{"compound": "Al(CH₃CH(CH₂)CH₃)2Cl → Al(CH₃CH(CH₂)CH₃)2 + Cl (all species adsorbed, Al₃Ti(110), Al termination)", "method": "RPBE//rev-vdW-DF2", "remark": "this method puts whole depositions too far uphill", "reaction energy (each species adsorbed separately) [eV]": -0.18}